Calculated properties

At the DFT (r2SCAN) level, Te substituting for P (6-fold site) in SrHfP2 [R3m] (1 in 14) shows a substitutional energy of 0.33 eV.
According to DFT (LDA), a palladium substitutional on gold (next to 11 Au and 1 Ti) in TiAu8 [I4/mmm, #139] (sublattice concentration 1/24) (remark: doubtful: it includes the strain energy of another functional's geometry) has a substitutional energy of -0.31 eV.